Calculated properties

| Crystal | Symmetry | Method | Result |
|---|---|---|---|
| Na3VO4 | R3c, No. 161 | PBEsol, harmonic | lowest zone-centre optic phonon wavenumber calculated with PBEsol (negative when imaginary) 47 cm^-1; GGA-PBEsol frequency of the top Gamma-point phonon excluding the LO shift 831 cm^-1; min ωph(q) over cell-doubling q (PBEsol, < 0 if imaginary) 20 cm^-1; largest imaginary phonon frequency from PBEsol (shown as negative, 0 if none) 0 cm^-1; maximum phonon frequency (PBEsol) 879 cm^-1; average phonon frequency (PBEsol) 324 cm^-1 |
| Li6O2Te | Fd-3m, No. 227 | PBEsol, harmonic | lowest zone-centre optic phonon wavenumber calculated with PBEsol (negative when imaginary) 64 cm^-1; GGA-PBEsol frequency of the top Gamma-point phonon excluding the LO shift 673 cm^-1; min ωph(q) over cell-doubling q (PBEsol, < 0 if imaginary) -107 cm^-1; largest imaginary phonon frequency from PBEsol (shown as negative, 0 if none) -107 cm^-1; maximum phonon frequency (PBEsol) 716 cm^-1 |
| Cs2ZnO2 | Ibam | PBEsol, harmonic | lowest zone-centre optic phonon wavenumber calculated with PBEsol (negative when imaginary) 32 cm^-1; GGA-PBEsol frequency of the top Gamma-point phonon excluding the LO shift 458 cm^-1; min ωph(q) over cell-doubling q (PBEsol, < 0 if imaginary) 12 cm^-1; largest imaginary phonon frequency from PBEsol (shown as negative, 0 if none) 0 cm^-1; maximum phonon frequency (PBEsol) 462 cm^-1; average phonon frequency (PBEsol) 179 cm^-1 |
| TiMoB4 | Immm, No. 71 | PBEsol, harmonic | lowest zone-centre optic phonon wavenumber calculated with PBEsol (negative when imaginary) 219 cm^-1; GGA-PBEsol frequency of the top Gamma-point phonon excluding the LO shift 892 cm^-1; min ωph(q) over cell-doubling q (PBEsol, < 0 if imaginary) 133 cm^-1; largest imaginary phonon frequency from PBEsol (shown as negative, 0 if none) 0 cm^-1; maximum phonon frequency (PBEsol) 899 cm^-1; average phonon frequency (PBEsol) 511 cm^-1 |
| NaLaS2 | P2/m, No. 10 | PBEsol, harmonic | lowest zone-centre optic phonon wavenumber calculated with PBEsol (negative when imaginary) 57 cm^-1; GGA-PBEsol frequency of the top Gamma-point phonon excluding the LO shift 313 cm^-1; min ωph(q) over cell-doubling q (PBEsol, < 0 if imaginary) 37 cm^-1; largest imaginary phonon frequency from PBEsol (shown as negative, 0 if none) 0 cm^-1; maximum phonon frequency (PBEsol) 344 cm^-1; average phonon frequency (PBEsol) 161 cm^-1 |